DD-PBE0 on HSE06 geometries predicts that a pair made of B incorporated on the Si sublattice and vanadium incorporated on the Si sublattice in 4H-SiC (4H polytype, charge -1, spin 1/2, on the hexagonal site of Si and the quasi-cubic site of Si, about C1 symmetry, nucleus: V with 4 C at 1.95 to 2.02 Å, part of the defect and with the most spin) (remark: transition-metal guests' couplings missed their lab check; the orbital term is left out, and may be large) has an isotropic hyperfine constant a$_{iso}$ of vanadium-51 of -60.6 MHz and an axial anisotropy (A$_∥$ − A$_{iso}$)/2 of the ⁵¹V hyperfine tensor of -80.4 MHz. DD-PBE0 on HSE06 geometries predicts that vanadium incorporated on the Hf sublattice in HfSiO$_4$ (#141) (charge -1, spin 1, about Cs symmetry, nucleus: V with 7 O at 2.01 to 2.28 Å, part of the defect and with the most spin) (remark: transition-metal guests' couplings missed their lab check; the orbital term is left out, and may be large) has an isotropic hyperfine constant a$_{iso}$ of vanadium-51 of -154 MHz and an axial anisotropy (A$_∥$ − A$_{iso}$)/2 of the ⁵¹V hyperfine tensor of 35.3 MHz.